DFT results

Calculations on a near-interface Ge dangling-bond defect backed by one Ge and two Si at SiO₂ on relaxed Si₀.₅Ge₀.₅(001) (0.5 Å into the Si0.5Ge0.5 from interface 2, total charge 0, reaction: Ge-H + NH3 → Ge-NH2 + H2) with RPBE (remark: one path at one site in one model; an end point may not be fully relaxed; not checked against measurements) yield a transition-state energy relative to the isolated neutral passivated site and gas-phase NH₃ of 2.11 eV and an energy of the reaction end point, taking the isolated charge-neutral passivated site plus NH₃(g) as zero of 1.89 eV.